Computed values

compound; symmetry; system; method; energy of formation [eV/atom]; experiment
SrBi2O4; Pbam, no. 55; spin polarization neglected; r²SCAN+rVV10; -1.79; -
KHfO3; Pm-3m, no. 221; -; DFT (r2SCAN); -2.69; -
HoWO4Cl; P4/nmm; -; DFT (r2SCAN); -2.83; -
MnTiN2; P2/c, no. 13; -; DFT (r2SCAN); -1.20; -
Cs2La2S3; R-3m, no. 166; -; r²SCAN+rVV10; -1.93; -
BaZrSeS2; P4/mbm, no. 127; -; r²SCAN+rVV10; -2.08; -
Tc3Si; Fm-3m, no. 225; -; DFT (r2SCAN); -0.17; -
HfTa2O7; Pnna, no. 52; -; DFT (r2SCAN); -3.27; -
Ga8SbBr8Cl7; P2, no. 3; -; rev-vdW-DF2; -0.82; -
NaPtAsS2; P21; -; rev-vdW-DF2; -0.66; -
OsIr2; P4/mmm, no. 123; -; r²SCAN+rVV10; 0.04; -
CsNO2; P42/ncm, no. 138; -; DFT (r2SCAN); -0.99; CsNO2 (cubic, Pm-3m): formation enthalpy = -369.4 kJ/mol (298 K)
Mg3Zn15Ge2F40; P1, no. 1; -; DFT (r2SCAN); -2.70; -
Mo5InB5; Cmmm, no. 65; -; DFT (r2SCAN); -0.46; -
CaFe5O9; P21/c, no. 14; -; r²SCAN+U; -1.82; -
CuZn2AlSe4; I-42m, no. 121; -; DFT (r2SCAN); -0.80; -
Ag3Al5S9; Cc, no. 9; -; r²SCAN+rVV10; -0.94; -
La8PtUTa6O32; P1, no. 1; -; DFT (r2SCAN); -3.34; -
NiMo2O7; P-1, no. 2; -; r²SCAN+U+rVV10; -1.75; -
TiTa2W5Hg; P4/nmm, no. 129; -; DFT (r2SCAN); -0.10; -
Zr6RuO; P-1, no. 2; -; DFT (r2SCAN); -0.89; -
Li4CaMo3O12; P2/c, no. 13; -; DFT (r2SCAN); -2.40; -
BaIn2SiS6; P31, no. 144; -; HSE06+D3; -1.13; -
Mg3Pt5Be; P-62m, no. 189; -; DFT (r2SCAN); -0.79; -